Computed values

formula	system	theory	remark	harmonic normal-mode frequency [cm^-1]
α-cristobalite SiO2(101) with a single-silanol density of 4.9 nm⁻²	band of the O-H stretch of OH bonded to Si (one mode per cell) at the reacting site before the step Hf-O-H* + HfCl4 → Hf-O-HfCl3* + HCl (earlier: HfCl4 binds at O-H and loses Cl as HCl, then H2O replaces the grafted group's Cl with OH, releasing HCl (three times)), lateral cell size 1.6 nm²	GGA-PBEsol	such values missed their lab check in r2SCAN+rVV10	3670